[DFT-r2SCAN] Al7P2As5 (space group R3m), beryllium substitutional on aluminum (site 1 of 7), 1 in 21: substitution energy E_sub = 1.8 eV